Computed values

crystal & space group & method & total magnetic moment per atom [Bohr magnetons per atom] \\
\hline
InNSc & P3m1 & DFT-r2SCAN & 0.00 \\
FNW & P4/nmm & DFT-r2SCAN & 0.00 \\